Calculated properties

At the r²SCAN level, CaPdZn [#74] shows a density of 6.22 g/cm³, a cohesive energy of 3.15 eV/atom and a states at Fermi level of 0.535 per eV per atom.
At the PBEsol level, the N2Sc3Si(10-10) surface [#194] shows a work function of 3.00 eV.